Simulation summary

We ran LDA on Ni6SbTe2 (I4mm) (under biaxial strain of +2% in the (110) plane) and found that its density of states within about 0.2 eV of the Fermi level is 0.683 states/eV per atom, its energy relative to the unstrained cell is 6.032 meV/atom and its mean in-plane stress, positive in tension is 3.467 GPa.

When Fe3Pt2Ni3 (P4mm) is calculated with WC, the density of states within about 0.2 eV of the Fermi level is 0.936 states/eV per atom, the spin polarisation near the Fermi level is -33.69 % and the largest spin moment on one atom is 2.786 μB.

We ran TPSS on WMoPtSi3 (Amm2) (on the lattice of WMoGeSi3) and found that its density of states within about 0.2 eV of the Fermi level is 0.710 states/eV per atom.

When fcc erbium is calculated with PBEsol, the density of states within about 0.2 eV of the Fermi level is 8.759 states/eV per atom, the spin polarisation near the Fermi level is -87.06 %, the shear modulus (Hill average) is 12.22 GPa, the Young's modulus (Hill average) is 31.39 GPa, the elastic constant C11 is 29.79 GPa and the elastic constant C12 is 21.53 GPa. Measurements on Er (P63/mmc) find a Young's modulus of 73.3 GPa (293 K). Measurements on Er (hcp, P63/mmc) find a shear modulus of 29.6 GPa.

When FHY (F-43m) (pressure: 12 GPa) is calculated with LDA, the density of states within about 0.2 eV of the Fermi level is 0.352 states/eV per atom and the mean Fermi velocity is 4.922 10⁵ m/s.

We ran SCAN on Ge3Si2Sn (P3m1) and found that its density of states within about 0.2 eV of the Fermi level is 0.024 states/eV per atom.

We ran PBEsol on orthorhombic PtSi (Pnma) (-1% uniaxial strain along [010]) and found that its density of states within about 0.2 eV of the Fermi level is 0.239 states/eV per atom, its energy relative to the unstrained cell is 0.841 meV/atom and its uniaxial stress, positive in tension is -1.678 GPa.

We ran r2SCAN on Bi2FeO6Ru (R3) and found that its density of states within about 0.2 eV of the Fermi level is 0.595 states/eV per atom, its spin polarisation near the Fermi level is 2.84 % and its largest spin moment on one atom is 3.925 μB.